[binary-encounter-Bethe (BEB) theory on G0W0 levels//ωB97X-D3(BJ)] gaseous NbI5, name: niobium pentaiodide (remark: not checked against measurements): peak total electron-impact ionisation cross-section = 33.9 Å², energy of the electron-impact ionisation cross-section maximum = 52 eV
[binary-encounter-Bethe (BEB) theory on G0W0 levels//ωB97X-D3(BJ)] gaseous FeCl(CO)2, name: dicarbonylchloroiron (remark: not checked against measurements; a ground state's spin is unsure): peak total electron-impact ionisation cross-section = 13.2 Å², energy of the electron-impact ionisation cross-section maximum = 89 eV
[binary-encounter-Bethe (BEB) theory on G0W0 levels//ωB97X-D3(BJ)] gaseous SeH(vinyl), name: hydrido(vinyl)selenium (remark: this method missed its lab check): peak total electron-impact ionisation cross-section = 10.0 Å²
[binary-encounter-Bethe (BEB) theory on G0W0 levels//ωB97X-D3(BJ)] gaseous IrF2(OH), name: difluoro(hydroxo)iridium (remark: not checked against measurements): peak total electron-impact ionisation cross-section = 10.2 Å², energy of the electron-impact ionisation cross-section maximum = 96 eV
[binary-encounter-Bethe (BEB) theory on Hartree-Fock orbitals with an ωB97M-V threshold] gaseous FNO2, name: nitryl fluoride (remark: this method missed its lab check): peak total electron-impact ionisation cross-section = 4.71 Å²
[binary-encounter-Bethe (BEB) theory on G0W0 levels//ωB97X-D3(BJ)] gaseous AlMe(AsH3), name: (arsine)(methyl)aluminium (remark: this method missed its lab check): peak total electron-impact ionisation cross-section = 13.3 Å²
[binary-encounter-Bethe (BEB) theory on G0W0 levels//ωB97X-D3(BJ)] gaseous Mo(NtBu)2(NH2), name: amidobis(tert-butylimido)molybdenum (remark: not checked against measurements): peak total electron-impact ionisation cross-section = 37.2 Å², energy of the electron-impact ionisation cross-section maximum = 72 eV
[binary-encounter-Bethe (BEB) theory on G0W0 levels//ωB97X-D3(BJ)] gaseous RuF(CO)3, name: tricarbonylfluororuthenium (remark: not checked against measurements): peak total electron-impact ionisation cross-section = 15.8 Å², energy of the electron-impact ionisation cross-section maximum = 93 eV
[binary-encounter-Bethe (BEB) theory on G0W0 levels//ωB97X-D3(BJ)] gaseous Sn(OH)(iPr-amd), name: (N,N'-diisopropylacetamidinato)(hydroxo)tin (remark: this method missed its lab check): peak total electron-impact ionisation cross-section = 33.3 Å²
[binary-encounter-Bethe (BEB) theory on G0W0 levels//ωB97X-D3(BJ)] gaseous Mg(CF3)Cl, name: chloro(trifluoromethyl)magnesium (remark: this method missed its lab check): peak total electron-impact ionisation cross-section = 10.8 Å²
[binary-encounter-Bethe (BEB) theory on G0W0 levels//ωB97X-D3(BJ)] gaseous Rh(Me-amd)2, name: bis(N,N'-dimethylacetamidinato)rhodium (remark: not checked against measurements): peak total electron-impact ionisation cross-section = 41.6 Å², energy of the electron-impact ionisation cross-section maximum = 72 eV
[binary-encounter-Bethe (BEB) theory on G0W0 levels//ωB97X-D3(BJ)] gaseous In(allyl)Me2, name: (allyl)dimethylindium (remark: this method missed its lab check): peak total electron-impact ionisation cross-section = 19.7 Å²
[binary-encounter-Bethe (BEB) theory on Hartree-Fock orbitals with an ωB97M-V threshold] gaseous BOCl, name: chlorooxoboron (remark: this method missed its lab check): peak total electron-impact ionisation cross-section = 5.58 Å²
[binary-encounter-Bethe (BEB) theory on Hartree-Fock orbitals with an ωB97M-V threshold] gaseous SnMe3(OiPr), name: isopropoxotrimethyltin (remark: this method missed its lab check): peak total electron-impact ionisation cross-section = 22.0 Å²
[binary-encounter-Bethe (BEB) theory on G0W0 levels//ωB97X-D3(BJ)] gaseous SeH(OMe), name: hydrido(methoxo)selenium (remark: this method missed its lab check): peak total electron-impact ionisation cross-section = 9.38 Å²
[binary-encounter-Bethe (BEB) theory on G0W0 levels//ωB97X-D3(BJ)] gaseous GeCl3(OtBu), name: (tert-butoxy)trichlorogermane (remark: this method missed its lab check): peak total electron-impact ionisation cross-section = 25.6 Å²
[binary-encounter-Bethe (BEB) theory on G0W0 levels//ωB97X-D3(BJ)] gaseous Sb(vinyl)2, name: divinylantimony (remark: this method missed its lab check): peak total electron-impact ionisation cross-section = 15.8 Å²
[binary-encounter-Bethe (BEB) theory on G0W0 levels//ωB97X-D3(BJ)] gaseous Pd(allyl)H, name: (allyl)hydridopalladium (remark: not checked against measurements): peak total electron-impact ionisation cross-section = 15.5 Å², energy of the electron-impact ionisation cross-section maximum = 74 eV
[binary-encounter-Bethe (BEB) theory on G0W0 levels//ωB97X-D3(BJ)] gaseous CoCl2(PMe3), name: dichloro(trimethylphosphine)cobalt (remark: not checked against measurements): peak total electron-impact ionisation cross-section = 22.6 Å², energy of the electron-impact ionisation cross-section maximum = 76 eV
[binary-encounter-Bethe (BEB) theory on G0W0 levels//ωB97X-D3(BJ)] gaseous SiMe2(SMe), name: (methanethiolato)dimethylsilicon (remark: this method missed its lab check): peak total electron-impact ionisation cross-section = 17.7 Å²
[binary-encounter-Bethe (BEB) theory on G0W0 levels//ωB97X-D3(BJ)] gaseous MoO2(NMe2), name: (dimethylamido)dioxomolybdenum (remark: not checked against measurements): peak total electron-impact ionisation cross-section = 16.1 Å², energy of the electron-impact ionisation cross-section maximum = 82 eV
[binary-encounter-Bethe (BEB) theory on Hartree-Fock orbitals with an ωB97M-V threshold] gaseous SnCl2(AsH3), name: (arsine)dichlorotin (remark: this method missed its lab check): peak total electron-impact ionisation cross-section = 15.4 Å²
[binary-encounter-Bethe (BEB) theory on G0W0 levels//ωB97X-D3(BJ)] gaseous Mo(PF3)5, name: pentakis(trifluorophosphine)molybdenum (remark: not checked against measurements): peak total electron-impact ionisation cross-section = 34.8 Å², energy of the electron-impact ionisation cross-section maximum = 104 eV
[binary-encounter-Bethe (BEB) theory on G0W0 levels//ωB97X-D3(BJ)] gaseous [AlMe2(OiPr)]2, name: isopropoxodimethylaluminium dimer (remark: this method missed its lab check): peak total electron-impact ionisation cross-section = 39.6 Å²
[binary-encounter-Bethe (BEB) theory on Hartree-Fock orbitals with an ωB97M-V threshold] gaseous Mg(SH)2, name: bis(sulfanyl)magnesium (remark: this method missed its lab check): peak total electron-impact ionisation cross-section = 11.3 Å²
[binary-encounter-Bethe (BEB) theory on G0W0 levels//ωB97X-D3(BJ)] gaseous TeCl3, name: tellurium trichloride (remark: this method missed its lab check): peak total electron-impact ionisation cross-section = 15.4 Å²
[binary-encounter-Bethe (BEB) theory on G0W0 levels//ωB97X-D3(BJ)] gaseous ScOCl, name: chlorooxoscandium (remark: not checked against measurements): peak total electron-impact ionisation cross-section = 9.44 Å², energy of the electron-impact ionisation cross-section maximum = 74 eV
[binary-encounter-Bethe (BEB) theory on Hartree-Fock orbitals with an ωB97M-V threshold] gaseous Al(EtCp), name: (ethylcyclopentadienyl)aluminium (remark: this method missed its lab check): peak total electron-impact ionisation cross-section = 19.2 Å²
[binary-encounter-Bethe (BEB) theory on G0W0 levels//ωB97X-D3(BJ)] gaseous SiF(OEt), name: ethoxofluorosilicon (remark: this method missed its lab check): peak total electron-impact ionisation cross-section = 11.3 Å²
[binary-encounter-Bethe (BEB) theory on G0W0 levels//ωB97X-D3(BJ)] gaseous AuO, name: gold monoxide (remark: not checked against measurements): peak total electron-impact ionisation cross-section = 8.26 Å², energy of the electron-impact ionisation cross-section maximum = 82 eV
[binary-encounter-Bethe (BEB) theory on G0W0 levels//ωB97X-D3(BJ)] gaseous NH2F, name: fluoroamine (remark: this method missed its lab check): peak total electron-impact ionisation cross-section = 3.88 Å²
[binary-encounter-Bethe (BEB) theory on G0W0 levels//ωB97X-D3(BJ)] gaseous TaO(OH)(OtBu)2, name: bis(tert-butoxo)(hydroxo)oxotantalum (remark: not checked against measurements): peak total electron-impact ionisation cross-section = 34.6 Å², energy of the electron-impact ionisation cross-section maximum = 79 eV